First-principles data

| crystal | functional | remark | Cahill-Watson-Pohl minimum thermal conductivity at room temperature [W/(m·K)] | κ_min (Cahill-Pohl, high-T limit) [W/(m·K)] | longitudinal acoustic (LA) sound velocity v_LA [km/s] | transverse acoustic velocity [km/s] |
|---|---|---|---|---|---|---|
| amorphous Ge5P15Se35Te45 | r2SCAN+rVV10 | a learned potential made the glass; its conductivities tend to be high | 0.25 | 0.25 | 2.23 | 1.19 |
| amorphous Si0.51La0.34B0.15O1.755 | r2SCAN+rVV10 | a learned potential made the glass | 0.87 | 0.96 | 4.88 | 2.53 |
| amorphous Hf48Y20Al17La15 oxide | r2SCAN+rVV10 | a learned potential made the glass | 0.94 | 1.0 | 5.03 | 2.69 |
| amorphous Ge19Se55Te26 | r2SCAN+rVV10 | a learned potential made the glass; its conductivities tend to be high | 0.24 | 0.25 | 2.14 | 1.18 |
| amorphous Si58N33O9 at 2.595 g/cm³ | r2SCAN+rVV10 | a learned potential made the glass | 1.3 | 1.7 | 8.34 | 4.92 |
| amorphous Ge34Se21Te45 | r2SCAN+rVV10 | a learned potential made the glass; its conductivities tend to be high | 0.27 | 0.27 | 2.34 | 1.27 |
| amorphous Si0.74C0.26 (2.414 g/cm3) | r2SCAN+rVV10 | a learned potential made the glass | 1.2 | 1.6 | 8.37 | 5.21 |
| amorphous Sn75Ga13Zn12 oxide | r2SCAN+rVV10 | a learned potential made the glass | 0.98 | 1.1 | 5.30 | 2.75 |